Formula	Case	Theory	Remark	Result
the gas-phase abstraction Al(C2H5)3 + OH → Al(CH3CH)(C2H5)2 + H2O	-	r2SCAN-D4//ωB97X-D3(BJ)	the same calculation in ωB97M-V missed its lab check on activation energies; the saddle lies below the separated products	enthalpy of activation at 298 K (doublet pathway, from separated reactants) -161.7 kJ/mol
homogeneous gas reaction in which MoCl4 and Si2H6 swap ligands to yield MoHCl3 and SiH3SiH2Cl	-	PBE0-D3(BJ)//ωB97X-D3(BJ)	not checked against measurements	ΔH‡ (298 K, triplet path, vs. separated reactants) 80.2 kJ/mol
the gas-phase reaction As(NMe2)3 + HF → AsF(NMe2)2 + HNMe2	-	r2SCAN-D4//PBE0-D3(BJ)	not checked against measurements; the reactants first form a complex; the barrier from the reactants' complex may be much higher	single-step enthalpy barrier at 298 K from separated reactants -13.5 kJ/mol
gas-phase reaction Zn(tBu)2 → ZnH(tBu) + Me2C=CH2	-	ωB97M(2)//PBE0-D3(BJ)	not checked against measurements	ΔH‡ (298 K), one step 190.5 kJ/mol
gas-phase reaction Sc(MeCp)3 → Sc(cyclo[C(CH2)CHCHCHCH])(MeCp) + MeCpH	MeCpH: 1-methylcyclopentadiene	r2SCAN-D4//PBE0-D3(BJ)	the same calculation in ωB97M-V missed its lab check on main-group barriers; the saddle lies below the separated products; a bond opens before this saddle, over an unknown barrier	enthalpy of activation at 298 K for a single step 147.5 kJ/mol
gas-phase reaction TaH(OMe)4 → Ta(OMe)3 + MeOH	-	ωB97M(2)//PBE0-D3(BJ)	not checked against measurements; the saddle lies below the separated products	ΔH‡ (298 K), one step 230.8 kJ/mol
gas-phase reaction between SiF4 and SiH2 yielding the insertion product SiH2FSiF3	-	PBE0-D3(BJ)//ωB97X-D3(BJ)	the same calculation in ωB97M-V missed its lab check on activation energies	enthalpy of activation at 298 K (singlet pathway, from separated reactants) -0.9 kJ/mol
gas-phase reaction HfCl3(NHMe) → HfHCl3 + HN=CH2	-	PBE0-D3(BJ)	not checked against measurements; the saddle lies below the separated products	ΔH‡ (298 K), one step 193.3 kJ/mol; Δ‡S (one step, 298 K, 1 bar) -13 J/(mol K)
gas-phase reaction Si(CH3)3(N(CH3)2) + cyclo[CH2SiH2CH2SiH2] → Si(CH3)3(CH2SiH2CH2SiH2N(CH3)2)	second reactant: a molecular model of a carbosilane ring of two Si; surface modeled: a low-k organosilicate	PBE0-D3(BJ)//ωB97X-D3(BJ)	not checked against measurements	enthalpy of activation at 298 K (singlet pathway, from separated reactants) 131.6 kJ/mol
gas-phase reaction VEt4 + NH3 → VEt3(NH2) + C2H6	-	CCSD(T)//PBE0-D3(BJ)	not checked against measurements; the barrier from the reactants' complex may be much higher	single-step enthalpy barrier at 298 K from separated reactants 62.8 kJ/mol
the gas-phase reaction Hf(N(CH3)2)4 + cyclo[NHSiH2NHSiH2] → Hf(cyclo[NSiH2NHSiH2])(N(CH3)2)3 + HN(CH3)2	second reactant: a molecular model of a silazane ring of two Si; surface modeled: silicon nitride	PBE0-D3(BJ)//ωB97X-D3(BJ)	not checked against measurements; a structure keeps a stray imaginary mode	enthalpy of activation at 298 K (singlet pathway, from separated reactants) -16.7 kJ/mol
gas-phase reaction In(OMe)3 + NH3 → In(NH2)(OMe)2 + MeOH	-	ωB97M(2)//PBE0-D3(BJ)	not checked against measurements; the saddle lies below the separated products; the reactants first form a complex; the barrier from the reactants' complex may be much higher	single-step enthalpy barrier at 298 K from separated reactants -40.8 kJ/mol
gas-phase reaction Si(OMe)3(O2CH) → SiH(OMe)3 + CO2	-	ωB97M(2)//PBE0-D3(BJ)	not checked against measurements	ΔH‡ (298 K), one step 229.2 kJ/mol
gas-phase NH3 activation by Ru(C6H6) through oxidative addition to yield RuH(C6H6)(NH2)	-	PBE0-D3(BJ)//ωB97X-D3(BJ) (ωB97X-V for some structures)	the same calculation in ωB97M-V missed its lab check on activation energies	enthalpy of activation at 298 K (singlet pathway, from separated reactants) 16.5 kJ/mol
vapor-phase H2 addition to OsO4 producing OsH(O)3(OH)	-	r2SCAN-D4//ωB97X-D3(BJ)	not checked against measurements	enthalpy of activation at 298 K (singlet pathway, from separated reactants) 214.6 kJ/mol
gas-phase reaction MoCl5 + Si(OCH3)(OSiH3)3 → Mo(CH3O)Cl4 + SiCl(OSiH3)3	second reactant: a molecular model of a methoxy group; surface modeled: silica	r2SCAN-D4//ωB97X-D3(BJ)	not checked against measurements	enthalpy of activation at 298 K (doublet pathway, from separated reactants) 29.8 kJ/mol
gas-phase reaction Ir(MeCp)(chd) + NH3 → Ir(NH2)(chd) + MeCpH	chd: 1,3-cyclohexadiene	r2SCAN-D4//PBE0-D3(BJ)	not checked against measurements; the saddle lies below the separated products; the barrier from the reactants' complex may be much higher	single-step enthalpy barrier at 298 K from separated reactants 128.2 kJ/mol
gas-phase reaction Ir(MeCp)(chd) + H2O → Ir(OH)(chd) + MeCpH	chd: 1,3-cyclohexadiene	ωB97M(2)//PBE0-D3(BJ)	not checked against measurements; the saddle lies below the separated products; the barrier from the reactants' complex may be much higher	single-step enthalpy barrier at 298 K from separated reactants 169.1 kJ/mol
gas-phase reaction TaF4(NEtMe) → TaHF4 + MeN=CHMe	-	r2SCAN-D4//PBE0-D3(BJ)	not checked against measurements; the saddle lies below the separated products	ΔH‡ (298 K), one step 159.7 kJ/mol
gas-phase reaction Al(C2H5)2Cp → AlH(C2H5)Cp + C2H4	-	rev-vdW-DF2//PBE0-D3(BJ)	the same calculation in ωB97M-V missed its lab check on main-group barriers	enthalpy of activation at 298 K for a single step 132.2 kJ/mol
gas-phase reaction CH3C(O)OH + Si(O)(OSiH3)3 → CH2C(O)OH + Si(OH)(OSiH3)3	second reactant: a molecular model of a non-bridging oxygen, which is an Si-O radical; surface modeled: silica	PBE0-D3(BJ)//ωB97X-D3(BJ)	not checked against measurements	enthalpy of activation at 298 K (doublet pathway, from separated reactants) -25.1 kJ/mol
the gas-phase reaction SiCl4 + H2O → SiCl3(OH) + HCl	-	ωB97M-V//PBE0-D3(BJ)	not checked against measurements; the barrier from the reactants' complex may be much higher	single-step enthalpy barrier at 298 K from separated reactants 86.3 kJ/mol; activation Gibbs energy ΔG‡ at 298 K and 1 bar for a single step, with separated reactants as the zero of energy 126 kJ/mol; activation Gibbs energy ΔG‡ at 500 K and 1 bar for a single step, with separated reactants as the zero of energy 154 kJ/mol; activation Gibbs energy ΔG‡ at 700 K and 1 bar for a single step, with separated reactants as the zero of energy 182 kJ/mol
gas-phase reaction Ca(OtBu)2 → Ca(OH)(OtBu) + Me2C=CH2	-	CCSD(T)//PBE0-D3(BJ)	not checked against measurements	ΔH‡ (298 K), one step 263.7 kJ/mol
addition reaction Ir(acac)(g) + NH3(g) → IrH(acac)(NH2)(g)	acac: acetylacetonate	CCSD(T)//ωB97X-D3(BJ)	the same calculation in ωB97M-V missed its lab check on activation energies; its basis overbinds saddles with such heavy atoms, so the barrier is probably too low	enthalpy of activation at 298 K (singlet pathway, from separated reactants) -75.8 kJ/mol
gas-phase reaction Mg(Me-amd)2 + H2O → Mg(OH)(Me-amd) + HMe-amd	Me-amd: N,N'-dimethylacetamidinato	PBE0-D3(BJ)	not checked against measurements; the saddle lies below the separated products; the reactants first form a complex; the barrier from the reactants' complex may be much higher	single-step enthalpy barrier at 298 K from separated reactants -48.1 kJ/mol; ΔS^‡ of the elementary step at 298 K and 1 bar, vs. separated reactants -160 J/(mol K)
gas-phase reaction Ti(NMe2)4 + H2S → Ti(NMe2)3(SH) + HNMe2	-	CCSD(T)//PBE0-D3(BJ)	not checked against measurements; the barrier from the reactants' complex may be much higher	single-step enthalpy barrier at 298 K from separated reactants 0.8 kJ/mol
gas-phase H2O activation by CuCl through oxidative addition to yield CuH(OH)Cl	-	CCSD(T)//ωB97X-D3(BJ)	the same calculation in ωB97M-V missed its lab check on activation energies; its basis overbinds saddles with such heavy atoms, so the barrier is probably too low	ΔH‡ (298 K, triplet path, vs. separated reactants) 290.5 kJ/mol
gas-phase protolysis MoCp(CO)2(NO) + HI → MoI(CO)2(NO) + CpH	-	r2SCAN-D4//ωB97X-D3(BJ)	the same calculation in ωB97M-V missed its lab check on activation energies; the saddle lies below the separated products	enthalpy of activation at 298 K (singlet pathway, from separated reactants) 74.0 kJ/mol
gas-phase reaction PH2Et → PH3 + C2H4	-	r2SCAN-D4//PBE0-D3(BJ)	not checked against measurements	ΔH‡ (298 K), one step 269.3 kJ/mol
gas-phase reaction SeH(NHtBu) → SeH(NH2) + Me2C=CH2	-	CCSD(T)//PBE0-D3(BJ)	not checked against measurements	ΔH‡ (298 K), one step 259.8 kJ/mol
gas-phase reaction Mo(OEt)6 + NH3 → Mo(NH2)(OEt)5 + EtOH	-	PBE0-D3(BJ)	not checked against measurements; the barrier from the reactants' complex may be much higher	single-step enthalpy barrier at 298 K from separated reactants 92.0 kJ/mol; ΔS^‡ of the elementary step at 298 K and 1 bar, vs. separated reactants -173 J/(mol K)
gas-phase reaction CH3C(CH3)C(CH3)CH3 → dmbd + H2	dmbd: 2,3-dimethylbutadiene	optB88-vdW//PBE0-D3(BJ)	the same calculation in ωB97M-V missed its lab check on main-group barriers	enthalpy of activation at 298 K for a single step 220.6 kJ/mol